| Formula | Symmetry | System | Theory | Result |
|---|---|---|---|---|
| RuNi$_{2}$Cu$_{3}$ | Pm | +1% biaxial strain parallel to (010) | HSE06 hybrid DFT | calculated bandgap energy 0.00 eV |
| Ni7Ge | P-6m2 | +1.2% biaxial strain in the (0001) plane | DFT (PBEsol) | net magnetization 0.31 μB/atom |